DFT results

- O diffusion along the coincidence interface of Ru(0001) with N-terminated WC-type TaN(0001), periodic interface cell with 16:13 surface cells, 13.9° between the lattices, TaN strain 2.2% × 2.2%: RPBE (remark: the same calculation in r2SCAN missed its lab check; an idealized interface) E(substitutional O) − E(most stable O state there) 0.00 eV, energy of O in the interstitial position above its ground-state configuration there 1.48 eV